Formula & Symmetry & Theory & Result & experimental value \\
\hline
tetragonal LaTiAsH & P4/nmm, #129 & r²SCAN & theoretical density 6.03 g/cm³; energy of cohesion 4.55 eV/atom; density of states at the Fermi level 0.424 per eV per atom & - \\
tetragonal FeNbVO$_{6}$ (iron niobium vanadium oxide) & P4$_{2}$nm, #102 & r2SCAN+U & theoretical density 5.12 g/cm³; energy relative to the most stable decomposition products 26 meV per atom & - \\
triclinic Cu$_{3}$Fe$_{3}$Ge$_{2}$S$_{10}$ & P1, #1 & r²SCAN & theoretical density 3.86 g/cm³; energy relative to the most stable decomposition products 69 meV per atom; energy of cohesion 3.92 eV/atom & - \\
Sr3OsO6 & P21/c & GGA-PBE & theoretical density 6.09 g/cm³; energy relative to the most stable decomposition products 2 meV per atom; energy of cohesion 5.41 eV/atom; density of states at the Fermi level 0.64 per eV per atom & - \\
HfH2 & Pnma & r²SCAN & theoretical density 11.80 g/cm³; energy relative to the most stable decomposition products 169 meV per atom; energy of cohesion 4.04 eV/atom; density of states at the Fermi level 0.19 per eV per atom & HfH2 (fct, I4/mmm): density = 11.36 g/cm³ \\
tetragonal BaMgSnS$_{4}$ (barium magnesium tin sulfide) & I$\bar{4}$, #82 & r2SCAN+rVV10 & theoretical density 3.52 g/cm³; energy of cohesion 4.24 eV/atom & - \\
hexagonal Y$_{3}$Mg$_{3}$CuSi$_{2}$ (yttrium magnesium copper silicide) & P$\bar{6}$2m, #189 & r²SCAN & theoretical density 3.99 g/cm³; energy relative to the most stable decomposition products -53 meV per atom; energy of cohesion 3.98 eV/atom; density of states at the Fermi level 0.21 per eV per atom & - \\
tavorite Fe(SO$_{4}$)F & C2/c, #15 & r²SCAN & theoretical density 3.43 g/cm³; energy relative to the most stable decomposition products -6 meV per atom; energy of cohesion 4.56 eV/atom & - \\
tetragonal Fe$_{4}$BeP (iron beryllium phosphide) & I422, #97 & r²SCAN & theoretical density 6.86 g/cm³; energy of cohesion 4.55 eV/atom; density of states at the Fermi level 0.417 per eV per atom & - \\
tetragonal Na$_{2}$Ba(O$_{2}$)$_{2}$ & I$\bar{4}$2d, #122 & r²SCAN & theoretical density 3.57 g/cm³; energy of cohesion 3.71 eV/atom & - \\
trigonal Nb$_{2}$Rh$_{6}$B (niobium rhodium boride) & P$\bar{3}$m1, #164 & r²SCAN & theoretical density 10.88 g/cm³; energy of cohesion 6.26 eV/atom; density of states at the Fermi level 0.687 per eV per atom & - \\
tetragonal La$_{3}$Ni$_{2}$B$_{2}$N$_{3}$ & I4/mmm, #139 & GGA-PBE & theoretical density 7.00 g/cm³; energy relative to the most stable decomposition products 7 meV per atom; energy of cohesion 6.07 eV/atom; density of states at the Fermi level 0.42 per eV per atom & density = 6.942 g/cm³ (tetragonal, calculated from X-ray cell) \\
tetragonal HgO (mercury oxide) & P4$_{1}$22, #91 & r2SCAN+D4 & theoretical density 9.40 g/cm³ & HgO (montroydite, Pnma): density = 11.23 g/cm³ (298 K) \\
cubic MnAgF3 & Pm-3m & r2SCAN+U & theoretical density 5.21 g/cm³ & - \\
cubic AgTlCs2Br6 & Fm-3m & r2SCAN+rVV10 & theoretical density 5.21 g/cm³; energy relative to the most stable decomposition products -7 meV per atom; energy of cohesion 2.81 eV/atom; density of states at the Fermi level 0.15 per eV per atom & - \\
monoclinic Sm$_{2}$Mn$_{3}$O$_{8}$ (samarium manganese oxide) & C2/m, #12 & r2SCAN+U & theoretical density 6.03 g/cm³; energy relative to the most stable decomposition products 109 meV per atom & - \\